Formula  Symmetry  System  Theory  Remark  Result  experimental value
B$_{3}$ON$_{2}$F  P2$_{1}$/c  -  r2SCAN+rVV10  no self-trapped carrier was found  hole self-trapping energy 0.00 eV  -
tungsten sulfide selenide (WSeS)  Pnnm  -  vdW-DF3-opt2  -  exfoliation energy (E$_{exf}$) 23.5 meV/Å^2  -
Cd30SiSe32  P-43m  -  r2SCAN+rVV10  -  V/N 28.2 Å³ per atom  -
Gd7GaNbV7O32  Cm  (20-1) surface  r2SCAN  -  surface energy γ 0.63 J m⁻²  -
ScGaO3  Pnma  -  r2SCAN+rVV10  -  net magnetic moment μ 0.00 μB per atom  -
pyrochlore holmium tin oxide  -  -  HSE06  4f levels left out  theoretical smallest valence-to-conduction band separation at the same k-point 4.59 eV; theoretical E$_{gap}$ with SO coupling 4.57 eV  -
Zn2Al3Sb3Te2  Cmc21  -  r2SCAN+rVV10  -  V/N 28.8 Å³ per atom  -
Ti$_{3}$Zn$_{2}$O$_{8}$  Pc  -  r2SCAN  -  calculated density 5.01 g/cc; cohesive energy 5.82 eV/atom  ZnTi1.5O4 (alloy, spinel, Fd-3m): density = 4.52 g/cm³ (X-ray density)
Ti4Os7IrSi4  P-43m  -  r2SCAN  -  net magnetic moment μ 0.04 μB per atom  -
Ti2Ir2PtZn  C2/m  (310) surface, sites: 2  RPA, on RPBE's structures  -  CO adsorption energy E$_{ads}$ calculated within the random-phase approximation (RPA) -1.49 eV  -
Bi$_{8}$W$_{60}$Zr$_{8}$Cs  Cmmm  -  r2SCAN+rVV10  the magnetic order is undecided  net magnetic moment μ 0.04 μB per atom  -
NaCl-type baria  -  ISPIN = 1  r2SCAN+rVV10  -  V/N 21.0 Å³ per atom  -